evGW0 from r2SCAN gives Sr3Sc2O6 in I4/mmm, No. 139 an evGW0 direct band gap of 4.95 eV.